Calculated properties

[r²SCAN+rVV10] bare (0001) face of ruthenium, reaction Ru(acac)3 → Ru(acac)2* + acac* (Ru(acac)3 = tris(acetylacetonato)ruthenium) at a full inhibitor layer of butanethiol (bound by BuSH → C4H9S* + ½ H2; 5.7 per nm²), less one molecule per cell,, 1.57 nm² supercell (remark: not checked against measurements; a structure isn't fully relaxed; a surface atom is drawn up, over an unknown barrier; from a constrained structure, not a true saddle): transition-state energy (relative to the separated reactants) = 5.55 eV, activation barrier (from the adsorbed state) = 6.46 eV, shift of the transition-state energy by the inhibitor (inhibited less uninhibited surface, each at its best site) = 9.55 eV
[r²SCAN+rVV10] Si(100)-(2×1) surface with one NH₂ and one H per dimer and all NH₂ groups aligned on one side of the row, RuO4 adsorbed, 1.18 nm² supercell (remark: a lower, reacted state exists; an electron probably moves on adsorption): change in the cell's dipole moment on adsorption (positive if its positive end points outward) = -0.61 e Å, zero-point correction to the adsorption energy = -0.01 eV, harmonic entropy of adsorption (250 °C, 1 bar) = -127 J/(mol K)
[transition-state theory on rev-vdW-DF2//r²SCAN+rVV10] TiN(100) (clean surface), MoCl5 adsorbed on a full inhibitor layer of methanesulfonic acid (bound by MeSO3H → CH3SO3* + ½ H2; 5.6 per nm²), less one molecule per cell,, 1.78 nm² supercell (remark: not checked against measurements; each molecule is taken to wait as the bound ion; the adsorbed precursor is ionized, so this holds only at about one per cell; with estimated vibrations): Arrhenius activation energy of molecular desorption (400 °C) = 0.95 eV, log10 of the rate constant of molecular desorption in s⁻¹ (250 °C) = 7.7, log10 of the rate constant of molecular desorption in s⁻¹ (400 °C) = 9.7, log10 of the rate constant of molecular desorption in s⁻¹ (550 °C) = 11.0
[transition-state theory on r²SCAN+rVV10] pristine NiSi(010) in the Pnma setting, where b is the smallest lattice parameter, reaction [C4H9S]* + MoCl5 → Cl* + [C4H9S]MoCl4 at a full inhibitor layer of butanethiol (bound by BuSH → C4H9S* + H*; 4.4 per nm²), surface cell area 1.13 nm², p = 10 Pa (remark: not checked against measurements; each molecule is taken to wait as the bound ion; other bonds change too; the slab has a lower form; with estimated vibrations): Arrhenius activation energy of desorption of the gaseous product (400 °C) = 1.49 eV, log10 of the prefactor of desorption of the gaseous product in s⁻¹ (400 °C) = 19.3, log10 of the rate constant of desorption of the gaseous product in s⁻¹ (400 °C) = 8.2
[transition-state theory on rev-vdW-DF2//r²SCAN+rVV10] distorted bare cubic TaN(100) surface, MoO2Cl2 adsorbed on a full inhibitor layer of pyridine (bound by pyridine → C5H4N* + ½ H2; 5.2 per nm²), 1.54 nm² supercell (remark: not checked against measurements; the adsorbed precursor is ionized, so this holds only at about one per cell; the ideal slab's distortion is peculiar to this cell; the reference layer relaxed to a lower form; with estimated vibrations): Arrhenius activation energy of molecular desorption (400 °C) = 0.88 eV, log10 of the rate constant of molecular desorption in s⁻¹ (250 °C) = 7.9, log10 of the rate constant of molecular desorption in s⁻¹ (400 °C) = 9.8, log10 of the rate constant of molecular desorption in s⁻¹ (550 °C) = 11.0
[r²SCAN+rVV10] bare TiC(100), reaction Ru(EtCp)2 → C14H17Ru* + H* (by C-H scission; Ru(EtCp)2 = bis(ethylcyclopentadienyl)ruthenium), 1.21 nm² cell (remark: not checked against measurements): reaction energy (from the separated reactants to the adsorbed products) = -0.23 eV
[HSE06-D3(BJ)//r²SCAN+rVV10] methylated amorphous SiO2 (a model of SiOCH), with 2.8 Si-CH3 and 1.4 OH per nm², carrying the product of O-H* + Ru(dmpd)2 → O-Ru(dmpd)* + Hdmpd, H2 adsorbed, 1.45 nm² supercell (remark: not checked against measurements; one patch of a glass that a learned potential made; the precursor's own reaction is doubtful; the slab may have a lower form): molecular adsorption energy (negative if bound) = -0.54 eV
[HSE06-D3(BJ)//r²SCAN+rVV10] model native oxide of Mo: a-MoO₃, 4.1 OH nm⁻², reaction [C2H3O2]* + MoCl5 → Cl* + [C2H3O2]MoCl4* at a full inhibitor layer of acetic acid (bound by AcOH + OH* → C2H3O2* + H2O; 4.1 per nm²), less one molecule per cell,, 1.46 nm² supercell (remark: not checked against measurements; a structure isn't fully relaxed; one patch of a glass that a learned potential made; the reference layer relaxed to a lower form): reaction energy (from the separated reactants to the adsorbed products) = -0.72 eV
[RPBE//r²SCAN+rVV10] bare Cu(111), reaction C4H11O3Si* + H2 → Si(nBu)(OH)3 + H* at a full inhibitor layer of butyltrihydroxysilane (bound by Si(nBu)(OH)3 → SiC4H11O3* + ½ H2; 5.4 per nm²), 1.48 nm² cell (remark: r2SCAN+rVV10 missed its lab check on layers' densities and losses; other bonds change too; the reference surface relaxed to a lower form): reaction energy (from the separated reactants to the separated products) = -1.65 eV, desorption energy of the gaseous product = -2.22 eV
[HSE06-D3(BJ)//r²SCAN+rVV10] a-InGaZnO₄ with an OH site density of 6.9 sites/nm², reaction Hf(NEtMe)4 → Hf(NEtMe)3* + NEtMe* (Hf(NEtMe)4 = tetrakis(ethylmethylamido)hafnium), 2.33 nm² supercell (remark: r2SCAN+rVV10 missed its lab check on barriers; a higher saddle may lie on the way; a lower path may exist; one patch of a glass that a learned potential made; the slab has a lower form): transition-state energy (relative to the separated reactants) = -1.48 eV
[transition-state theory on r²SCAN+rVV10] bare (110) face of molybdenum, reaction AlCl3 → AlCl2* + Cl* at a full inhibitor layer of (dimethylamino)trimethylsilane (bound by SiMe3(NMe2) → SiC5H14N* + ½ H2; 2.0 per nm²), surface cell area 1.54 nm², p = 10 Pa (remark: not checked against measurements; a higher saddle may lie on the way; the inhibitors move aside, over an unknown barrier; with estimated vibrations): log10 of the reaction probability per collision (250 °C) = 0.0
[r²SCAN+rVV10] clean amorphous HfO₂, bis(ethylcyclopentadienyl)ruthenium adsorbed on a full inhibitor layer of aniline (bound by aniline → C6H6N* + H*; 1.7 per nm²), 1.19 nm² supercell (remark: crowded by its periodic images; one patch of a glass that a learned potential made): shortest distance from the molecule's C to the surface's Hf = 3.29 Å, height of the precursor's Ru above the undisturbed layer's top heavy atom = -0.1 Å, net Bader charge of the adsorbed molecule = 0.02 e
[transition-state theory on optB88-vdW//r²SCAN+rVV10] w-CoO(0001) with a bridging OH density of 5.7 × 10¹⁴ cm⁻² (Co native oxide model), reaction C6H11O* + H2O → C6H12O + OH* at a full inhibitor layer of 3-hexyne (bound by hexyne + H* → C6H11*; 2.8 per nm²), surface cell area 1.40 nm², p = 10 Pa (remark: r2SCAN+rVV10 missed its lab check on layers' densities and losses; a higher saddle may lie on the way; the top comes before the co-reactant splits; this method nearly closes the oxide's gap): log10 of the reverse rate constant in s⁻¹ (250 °C) = 8.7, log10 of the reaction probability per collision (250 °C) = -10.1
[transition-state theory on rev-vdW-DF2//r²SCAN+rVV10 (no better than guessing on published processes)] bare Cu(111) versus amorphous Si2N2O with 1.7 NH2, 3.4 OH and 3.4 NH per nm², initial uptake of methoxo(methyl)bis(methylcyclopentadienyl)hafnium with no inhibitor, gas-phase precursor at a pressure of 10 Pa (remark: this method missed its lab check on sticking probabilities; first steps on ideal surfaces, not a film's selectivity; one patch of a glass that a learned potential made; the limits are for a further step that takes 1 s or no time; the slab has a lower form; this approach missed its lab check on selectivity; uptake on Cu(111) may be too high): lower limit of log10 of the uptake rate on Cu(111) over that on Si2N2O (150 °C) = -7.7, lower limit of log10 of the uptake rate on Cu(111) over that on Si2N2O (250 °C) = -6.1, lower limit of log10 of the uptake rate on Cu(111) over that on Si2N2O (350 °C) = -5.0, upper limit of log10 of the uptake rate on Cu(111) over that on Si2N2O (150 °C) = 0.6, upper limit of log10 of the uptake rate on Cu(111) over that on Si2N2O (250 °C) = 0.6, upper limit of log10 of the uptake rate on Cu(111) over that on Si2N2O (350 °C) = 0.6
[transition-state theory on optB88-vdW//r²SCAN+rVV10] bare (110) face of tungsten, reaction Mo(CO)6 → Mo(CO)5* + CO* at a full inhibitor layer of trimethoxy(phenyl)silane (bound by SiPh(OMe)3 → SiC9H13O3* + ½ H2; 1.3 per nm²), less one molecule per cell,, surface cell area 1.48 nm², p = 10 Pa (remark: not checked against measurements; an upper limit; with estimated vibrations): log10 of the net rate per site in s⁻¹, ignoring competing reactions (150 °C) = 4.2, log10 of the net rate per site in s⁻¹, ignoring competing reactions (250 °C) = 4.2, log10 of the net rate per site in s⁻¹, ignoring competing reactions (350 °C) = 4.1
[HSE06-D3(BJ)//r²SCAN+rVV10] amorphous Al₂O₃ with 7.2 × 10¹⁴ F atoms/cm², reaction F* + MoCl5 → Cl* + MoFCl4, 1.11 nm² supercell (remark: r2SCAN+rVV10 missed its lab check on barriers; one patch of a glass that a learned potential made; other bonds change too; the slab has a lower form): transition-state energy (relative to the separated reactants) = -1.54 eV